First-principles data

Task: estimate the one-shot HSE06 on r²SCAN+rVV10 orbitals and geometries result for a t-HfO2 (101) slab in vacuum (P42/nmc, 6 cation layers) (indices referred to a 3.6 × 3.6 × 5.2 Å cell, clean surfaces, 2 Dy substituting for Hf and 1 O vacancy per 45 Å² surface cell, dopants in the top cation layer) (remark: the same calculation in r2SCAN+rVV10 missed its lab check; the doped film is only metastable; the doped film is only metastable with the dopants in the middle).
Answer: segregation energy from the film's middle (negative if favorable) -0.631 eV per Dy